Task: estimate the harmonic transition-state theory on r²SCAN+rVV10//rev-vdW-DF2 result for the reaction Ni(PF3)* → Ni* + PF3* on Ni-terminated δ-Ni2Si(100) (axes b < a < c) precovered with 8.6 SiCl per nm² (surface cell area 1.05 nm²) (remark: the same calculation in rev-vdW-DF2 missed its lab check on clean surfaces' barriers; the layer rearranges into a lower form than its reference; the layer has a lower arrangement that the search missed; the layer rearranges into a higher form than its reference, and a lower one may exist).
Answer: log10 of the site-normalized backward rate constant in s⁻¹ at unit coverages, 300 °C 4.2

Task: estimate the r²SCAN+rVV10 result for a bilayer of GaSe-type GaInTe2 (Te-Ga-In-Te from the bottom) with its upper layer shifted 5/12 of the cell's long diagonal from AbbA AccA stacking (sites lettered from the bottom, anions in capitals, AbbA BaaB is at 1/3) (remark: not checked against measurements).
Answer: ΔE relative to AbbA BaaB stacking 10.75 meV per unit cell, interlayer distance between facing atomic planes 3.562 Å and out-of-plane potential difference (top minus bottom, in vacuum) -232.6 mV